DFT results

| compound | space group | method | remark | lowest optical phonon at the zone centre (negative if imaginary) [cm⁻¹] |
|---|---|---|---|---|
| tetragonal InAg2Rh3 | P4/mmm, no. 123 | SevenNet-0 (machine-learned potential) | - | 89.19 |
| orthorhombic Hg2BeSSe2 | Imm2, no. 44 | PBEsol | - | 13.47 |
| tetragonal Al4GaN2As3 | I-4m2, no. 119 | MACE-MPA-0 (machine-learned potential) | doubtful: it relaxed to a cell whose proportions differ from the given one's by over 8% | 65.95 |
| tetragonal scheelite lutetium niobate | - | MACE-MPA-0 (machine-learned potential) | - | 101.7 |
| monoclinic PtS2O8 | C2/m, no. 12 | rev-vdW-DF2 | - | 71.38 |
| MnAg3 | Pm-3m | BLYP | not the ground state | 83.03 |
| hexagonal RuZrTi2N4 | P-6m2, no. 187 | SevenNet-l3i5 (machine-learned potential) | - | -346.3 |
| Cd4HgZnTe6 | P3m1 | Stillinger-Weber (force field) | - | 22.26 |